DFT results

| Compound | Symmetry | Functional | Spectral position of the reflectivity minimum [nm] | R at the reflectance dip [%] |
|---|---|---|---|---|
| BaAl2Ge2 | I4/mmm | r²SCAN | 490 | 53 |
| Ti6RhP2 | P-62m | r²SCAN | 430 | 49 |
| GaCr2Se4 | Fd-3m | r²SCAN | 450 | 25 |
| Nb2MnSi3 | P63/mmc | r²SCAN | 570 | 50 |
| LaCu2SnN | Cmcm | r²SCAN | 460 | 42 |
| ZrIr4Zn2Ga | P4/mmm | r²SCAN | 630 | 45 |
| AgCoSe4 | P2/m | r²SCAN | 520 | 43 |
| ScMgZn2 | Fm-3m | r²SCAN | 520 | 41 |